First-principles data

At the HSE06, on the structure from r2SCAN+rVV10 level, zinc-blende GeSi [F4̄3m] shows an ε∞ (HSE06) of 12.26.